Computed values

Ir₃Mg₂Sb (P3̄m1, trigonal) by vdW-DF-cx -> average volume per atom 15.4 A^3/atom
GeCl3 (R-3) by r²SCAN+D3(BJ) -> heat of formation -1.07 eV/atom
tetragonal HfO₃Sr (I4/mcm, tetragonal), +3% biaxial strain in the (100) plane by DFT-r2SCAN -> average volume per atom 14.2 A^3/atom
Cu2HgSiSe4 (I-42m), -4.5% biaxial strain in the (001) plane, other dimensions held by DFT-PBEsol -> elastic strain energy 47.86 meV per atom, average of the two in-plane principal stresses (tension taken as positive) -8.619 GPa
Sc2C (P-3m1), +0.5% biaxial strain in the (0001) plane by DFT-PBEsol -> min. optical phonon freq. at Γ (imag. as negative) 209.4 cm-1
Pd₂TiZn (I4/mmm, tetragonal) by DFT-HSE06 -> density of electronic states g(E) within roughly 0.2 eV on either side of the Fermi level 0.227 states/eV per atom, average electron speed at the Fermi level 3.194 10⁵ m/s
Nb2VMn3 (P4/mmm) by MACE-MPA-0 (machine-learned potential) -> average volume per atom 13.7 A^3/atom
CuInMgS₄Zn (I4̄, tetragonal) by revPBE0 -> calculated VBM–CBM gap 3.00 eV
AlGaIn₂Se₂Te₂ (P1, triclinic) by MS0 (remark: doubtful: it includes the strain energy of another functional's geometry) -> heat of formation -0.43 eV/atom
NbW5V2 (I4/mmm) by DFT-PBEsol -> calculated VBM–CBM gap 0.00 eV
LiNbOsSi (F4̄3m, cubic) by N12 -> min. optical phonon freq. at Γ (imag. as negative) 217.7 cm-1
HfSi (Cmcm, orthorhombic), on the lattice of TiSi by DFT-HSE06 -> density of electronic states g(E) within roughly 0.2 eV on either side of the Fermi level 0.189 states/eV per atom, average electron speed at the Fermi level 6.535 10⁵ m/s